BaNiPtIn₂ [P4/nmm] / r2SCAN / optical dielectric constant (real part, 633 nm): -9.5 / ε″(633 nm): 15
Hf₃Zr₄ [P6₃/m] / r2SCAN / optical dielectric constant (real part, 633 nm): -1.1 / ε″(633 nm): 29
SrPt₂Bi₄ [P4₂/mnm] / r2SCAN+rVV10 / optical dielectric constant (real part, 633 nm): -5.2 / ε″(633 nm): 24
TiIr₃Zn₂ [Cmmm] / r2SCAN / optical dielectric constant (real part, 633 nm): 12 / ε″(633 nm): 22
PdPtCu₄ [F4̄3m] / r2SCAN / optical dielectric constant (real part, 633 nm): -11 / ε″(633 nm): 28
ScCo₂ [P6₃/mmc] / r2SCAN / optical dielectric constant (real part, 633 nm): -3.4 / ε″(633 nm): 27
TaNb₂W [Fm3̄m] / r2SCAN / optical dielectric constant (real part, 633 nm): 0.03 / ε″(633 nm): 21
MgHfNi₂ [Fm3̄m] / r2SCAN / optical dielectric constant (real part, 633 nm): 1.6 / ε″(633 nm): 9.7
Y3Ni3Ga [Cmcm] / r2SCAN / optical dielectric constant (real part, 633 nm): -2.8 / ε″(633 nm): 17
TaPd8Al2 [C2/m] / r2SCAN / optical dielectric constant (real part, 633 nm): 3.5 / ε″(633 nm): 25
HgSnSe [P3m1] / r2SCAN+rVV10 / optical dielectric constant (real part, 633 nm): 19 / ε″(633 nm): 30
Ba2ZnGa3Ge4 [P-4m2] / r2SCAN / optical dielectric constant (real part, 633 nm): 8.3 / ε″(633 nm): 24
PdTeSe [Pmn2₁] / r2SCAN / optical dielectric constant (real part, 633 nm): -5.2 / ε″(633 nm): 14
YCuPO [P4/nmm] / r2SCAN / optical dielectric constant (real part, 633 nm): 7.1 / ε″(633 nm): 2.6
Zr₃TaS₈ [R3̄m] / r2SCAN+rVV10 / optical dielectric constant (real part, 633 nm): 13 / ε″(633 nm): 4.6
CaCuAl [P6̄2m] / r2SCAN / optical dielectric constant (real part, 633 nm): -4.6 / ε″(633 nm): 14
Hf2Zr2N3 [C2/m] / r2SCAN / optical dielectric constant (real part, 633 nm): -3.7 / ε″(633 nm): 24
Hf₂C [P3̄m1] / r2SCAN / optical dielectric constant (real part, 633 nm): 2.4 / ε″(633 nm): 12
La₅PtAu₂ [Pbam] / r2SCAN / optical dielectric constant (real part, 633 nm): -11 / ε″(633 nm): 16
SrNiZn₂Ga [Imm2] / r2SCAN / optical dielectric constant (real part, 633 nm): -6.7 / ε″(633 nm): 16
Ba2Au3Ga4Al [P-4m2] / r2SCAN / optical dielectric constant (real part, 633 nm): -7.0 / ε″(633 nm): 23
V₅Si₃N [P6₃/mcm] / r2SCAN / optical dielectric constant (real part, 633 nm): 0.52 / ε″(633 nm): 18
La₄Ru₃C₅ [C2/m] / r2SCAN / optical dielectric constant (real part, 633 nm): 3.8 / ε″(633 nm): 15
Sc2Zn15Ga2 [R-3m] / r2SCAN / optical dielectric constant (real part, 633 nm): 3.4 / ε″(633 nm): 32